Simulation summary

RbLiSeO3·2H2O (P1) by r2SCAN -> Vzz at the Rb nucleus 4.51 ×10²¹ V/m², (Vxx − Vyy)/Vzz at the Rb site 0.52, magnitude of the Rb quadrupole coupling constant 14.6 MHz, highest zero-field quadrupole resonance frequency of the Rb nuclei 7.60 MHz, Vzz at the Li nucleus 0.08 ×10²¹ V/m², (Vxx − Vyy)/Vzz at the Li site 0.55
LaNa3P2 (P-3m1, trigonal) by r²SCAN shifted to the HSE06 gap -> refractive index extrapolated to infinite wavelength 2.85, clamped-ion dielectric permittivity ε(∞) 8.15, refractive index n (λ = 589 nm) 3.71, Δn (long-wavelength limit) 0.138, birefringence at a wavelength of 589 nm 0.230, E_onset (direct absorption, α = 1/μm) 2.18 eV